DFT results

crystal	case	functional	remark	result
elementary step CH₂CHC* + * → CHCHC* + H* on Ru(101̄1)	-	optB88-vdW//rev-vdW-DF2	not checked against measurements	reaction energy E_rxn, non-interacting separate adsorbates -0.28 eV
a-HfO₂ (6.7 OH/nm²)	reaction O-[C6H11]* + Hf(NMe2)4 → O-Hf(NMe2)3* + [C6H11]NMe2 (Hf(NMe2)4 = tetrakis(dimethylamido)hafnium) at a full inhibitor layer of 3-hexyne (bound by hexyne + H* → C6H11*; 2.5 per nm²), 1.19 nm² of surface per supercell	HSE06-D3(BJ)//r2SCAN+rVV10	not checked against measurements; one patch of a glass that a learned potential made; the separated products may be too high	reaction energy from the separated reactants to the separated products -0.50 eV
clean Si(001)-2×1, strained by +1.5% in its plane	reaction Al (second layer) + Si (top layer) → Al (top layer) + Si (second layer) (direct exchange between the top two layers; the two bonded atoms swap places directly, with no adatom or vacancy to help), 2.44 nm² cell	HSE06-D3(BJ)//r2SCAN+rVV10	not checked against measurements; a bare dimer is flat rather than buckled in some state; its electronic state is in doubt; on this stretched face a flat dimer may be lower	reaction energy, E(products) − E(reactants) -0.41 eV; reaction energy to the product, at the best site found -0.58 eV
otherwise H-passivated Si(001)-2×1 surface with rebonded SB steps	reaction CH3* + H* → CH4(g) (recombinative desorption) at the two atoms of the upper terrace's last dimer (Ge-CH3 and Ge-H), slab model with a 4.73 nm² lateral cell	HSE06-D3(BJ)//r2SCAN+rVV10 with a CCSD(T) cluster correction	not checked against measurements	ΔE_rxn (separated products) 1.11 eV; ΔE_rxn (adsorbed products, before desorption) 0.95 eV; product desorption energy 0.17 eV